Simulation summary

| Crystal | Space group | Case | Functional | Calculated band-gap energy [eV] | lab value |
|---|---|---|---|---|---|
| MgTe | P6_3mc | - | PBE0 | 3.94 | MgTe (phase not stated): band gap = 3.49 eV |
| HfO8TiZr2 | P-1 | -3% (001) biaxial strain | r2SCAN | 2.98 | - |
| RbBr3 | I4/mmm | - | AM05 | 0.00 | - |
| Cd3Mg2SeTe4 | Cm | +3% strain along the [010] axis, no transverse cell relaxation | PBE0@PBE | 2.40 | - |
| Ge5Si3 | R3m | - | PBEsol | 0.43 | - |
| HfO2 | Pca21 | at 8 GPa | HSE06 | 6.05 | HfO2 (phase not stated) at ambient pressure: band gap = 5.8 eV |
| 8H-ZnS | P63mc | at 2 GPa | HSE06@PBE | 3.55 | ZnS (8H, P63mc) at ambient pressure: band gap = 3.83 eV |
| CrNaSe2 | R-3m | - | WC | 0.79 | - |
| O6SnSr2Ti | P4/mmm | pressurized to 6 GPa | PBE | 3.10 | - |
| Ta2O5 | Cmmm | +3% biaxial strain in the (001) plane | AM05 | 2.03 | unstrained Ta2O5 (phase not stated): band gap = 3.9 eV |
| cubic BaO3Ti | Pm-3m | - | GW (G0W0@PBE) | 3.12 | band gap = 3.41 eV (thermal gap from high-temperature equilibrium conductivity (above 600 C), conductivity minimum vs PO2) |
| HfSiTe | - | sheet, in-plane ε_xx = ε_yy = +0.5% | optB88-vdW | 0.00 | - |
| HfNbTi2O8 | Pmmm | +1% biaxial strain in the (001) plane | r2SCAN | 0.00 | - |
| BaBiBrO2 | I4mm | - | PBE | 1.81 | - |
| Fe3Co2 | Fmmm | +1% biaxial strain in the (100) plane | PBEsol | 0.00 | - |
| As2Nb3P2Ta | Cm | -2% (001) biaxial strain | PBEsol | 0.00 | - |